Calculations on the (101) surface of La$_{2}$MoO$_{6}$ (space group No. 142) (outermost layer O, subsurface half a plane of O, La and Mo, from the bulk band edges) with hybrid DFT (HSE06) yield an ionization potential of 6.96 eV.
With hybrid DFT (HSE06), we obtain for the (101) surface of CuInTeS (space group No. 24) (outermost layer S, subsurface In, from the bulk band edges) an electron affinity of 4.85 eV.
With r2SCAN+rVV10, we obtain for the (010) surface of Ba$_{14}$Cu$_{2}$In$_{4}$N$_{7}$ (space group No. 10) (outermost layer 2 Ba (out of Ba$_{7}$CuN$_{2}$), subsurface 2 In) a work function of 2.49 eV.
Calculations on V vacancy in BaAg2MgV2O8 (space group P-3) with hybrid DFT (HSE06) yield a transition level above valence band (0/-1) of 2.12 eV, a transition level below conduction band (0/-1) of 2.31 eV, a transition level above valence band (-1/-3) of 2.35 eV, a transition level below conduction band (-1/-3) of 2.07 eV, a transition level above valence band (-3/-4) of 2.66 eV and a transition level below conduction band (-3/-4) of 1.77 eV.
Calculations on N on S's site in ZrOS (space group P213) with hybrid DFT (HSE06) yield a transition level above valence band (+3/+2) of 0.54 eV, a transition level below conduction band (+3/+2) of 3.00 eV, a transition level above valence band (+2/+1) of 0.57 eV, a transition level below conduction band (+2/+1) of 2.97 eV, a transition level above valence band (+1/-1) of 1.13 eV and a transition level below conduction band (+1/-1) of 2.41 eV.
With DFT (r2SCAN), we obtain for the (001) surface of Ti$_{2}$Pd$_{3}$ (space group No. 63) (outermost layer Ti$_{2}$Pd$_{3}$, subsurface Ti$_{2}$Pd$_{3}$) an outer atoms move out from slab middle (Ti) of -0.04 Å.
With hybrid DFT (HSE06), we obtain for N on O's site in Ba3W2O9 (space group R-3c) (site 36f at -0.0 0.16 0.09) (remark: further charges may be stable) a transition level above valence band (+3/+1) of 1.60 eV, a transition level below conduction band (+3/+1) of 3.41 eV, a transition level above valence band (+1/-1) of 1.90 eV and a transition level below conduction band (+1/-1) of 3.11 eV.
With r2SCAN+rVV10 with HSE06 band edges, we obtain for a nickel substitutional on mercury in cinnabar (mercuric sulfide) (at the allowed chemical potentials that minimize its formation energy) a formation energy with Fermi level in mid gap of 0.92 eV.
With hybrid DFT (HSE06), we obtain for the (10-10) surface of La$_{3}$AgGeS$_{7}$ (space group No. 173) (outermost layer half a plane of Ag, subsurface S, from the bulk band edges) an ionization potential of 5.41 eV.
Calculations on the (100) surface of Co4Ga3Al (space group P4/mmm) (ending in half a plane of Co over Ga3Al) with DFT (r2SCAN) yield a tensile surface stress averaged over directions of 1.5 N/m.
Calculations on the (100) surface of MgHg2S3 (space group Cmc21) (ending in HgS over MgS, from the bulk band edges) with r2SCAN+rVV10 yield an electron affinity of 4.97 eV.
With r2SCAN with HSE06 band edges, we obtain for hydrogen in an interstitial position in Bi$_{3}$In$_{5}$S$_{12}$ (space group No. 12) (at the allowed chemical potentials that minimize its formation energy) (remark: further charges may be stable) a formation energy with Fermi level at valence band top (charge +1) of -0.71 eV and a formation energy with Fermi level at valence band top (charge -1) of 3.55 eV.
With r2SCAN with HSE06 band edges, we obtain for Nb on Ti's site in geikielite (MgTiO3) (space group R-3) an emission width at 300 K (hole capture at charge 0) of 0.66 eV.
Calculations on B on Ga's site next to a vacancy of As in zinc-blende GaAs (space group F-43m) with hybrid DFT (HSE06) (remark: B_Ga–v_As can rearrange into a lower defect; v_As can rearrange into a lower defect) yield a binding energy (positive if they attract) (B_Ga(0) + v_As(+3) → B_Ga–v_As(+3)) of 0.17 eV and a binding energy (positive if they attract) (B_Ga(0) + v_As(+1) → B_Ga–v_As(+1)) of 0.08 eV.
With hybrid DFT (HSE06), we obtain for the (100) surface of Ba3CaO4 (space group Amm2) (ending in Ba2O2 over BaCaO2, from the bulk band edges) an electron affinity of -0.44 eV.
With DFT (r2SCAN), we obtain for a dilute Cu dopant in TaNiB$_{2}$ (space group No. 62) (remark: it replaces Ni; with a chemical potential of -0.46 eV for the replaced atom) a heat of solution from its element of 0.50 eV.